Formula & Space group & Method & Remark & Result \\
\hline
Zn$_2$Cd$_4$Te$_5$Se & Cm, No. 8 & DFT (r2SCAN) & - & m$_h$* (harmonic average over directions) 0.256 m₀; highest Γ-point phonon frequency of the simulation cell 195.7 cm-1; excess enthalpy over a mechanical mixture of Cm Cd$_6$Te$_5$Se and Cm Zn$_6$Te$_5$Se 7.757 meV per atom \\
Al$_2$Se$_2$S & Cm, No. 8 & rVV10 & - & m$_h$* (harmonic average over directions) 0.705 m₀ \\
InPS2Se2 & P1 & r2SCAN+SOC & doubtful & m$_h$* (harmonic average over directions) 0.804 m₀ \\
Al$_3$GaO$_4$ & P1, No. 1 & vdW-DF2 & doubtful & m$_h$* (harmonic average over directions) 0.710 m₀ \\
InGaAlN3 & P3m1 & DFT-PBEsol & doubtful & m$_h$* (harmonic average over directions) 0.386 m₀ \\
Li$_2$Lu$_2$STe$_3$ & C2, No. 5 & optB88-vdW & doubtful & m$_h$* (harmonic average over directions) 1.780 m₀ \\
Li$_2$TlGaS$_4$ & I$\bar{4}$, No. 82 & DFT (LDA) & - & m$_h$* (harmonic average over directions) 0.722 m₀ \\
Be2Zn2Te3Se & C2 & PBEsol+D3 & - & m$_h$* (harmonic average over directions) 0.262 m₀ \\
RbVN2 & Fd-3m & DFT (r2SCAN) & doubtful & m$_h$* (harmonic average over directions) 0.290 m₀ \\
AgCuZnSiTe$_3$Se & P1, No. 1 & DFT (r2SCAN) & - & m$_h$* (harmonic average over directions) 0.248 m₀; highest Γ-point phonon frequency of the simulation cell 349.5 cm-1; excess enthalpy over a mechanical mixture of I$\bar{4}$ AgCuZnSiSe$_4$ and I$\bar{4}$ AgCuZnSiTe$_4$ 10.69 meV per atom \\
AgHg$_2$I$_5$ & P1, No. 1 & r2SCAN+D3(BJ)-ATM & - & m$_h$* (harmonic average over directions) 1.262 m₀ \\
CsAgO$_2$ & C2/c, No. 15 & r2SCAN+D4 & - & m$_h$* (harmonic average over directions) 2.740 m₀ \\